According to PBEsol, the orthorhombic HfZrVN3 (010) surface (Imm2, No. 44) (8.9 Å thick layer) (remark: doubtful) has a spin polarisation near the Fermi level of 44.10 %.
According to r2SCAN, the point defect V_Ir^× in orthorhombic CaLaIr (Pnma, No. 62) (vs. pure elements, 24 atoms/cell) has a defect formation energy of 1.9 eV.